First-principles data

TASK predicts that an O vacancy with 2 N in place of 2 O beside it near the interface of amorphous Al2O3 on β-Ga2O3(-201) (1.1 Å into the amorphous Al2O3 from interface 1) (remark: one site in one model; shallow levels aren't counted; involves a charge at which two N have bonded as N2 or its anion; the defect moves or rebonds away from this site; includes a wider rearrangement of the stack) has a stable charge with the Fermi level at the VBM of β-Ga2O3 of 2 e and a stable charge with the Fermi level at the CBM of β-Ga2O3 of 0.00 e. hybrid DFT (HSE06) predicts that an O vacancy near the interface of amorphous SiO2 on β-Ga2O3(-201) (5.7 Å into the amorphous SiO2 from interface 1, at a site bonded to 2 Si) (remark: one site in one model; shallow levels aren't counted) has a stable charge with the Fermi level at the VBM of β-Ga2O3 of 2 e and a stable charge with the Fermi level at the CBM of β-Ga2O3 of 0.00 e.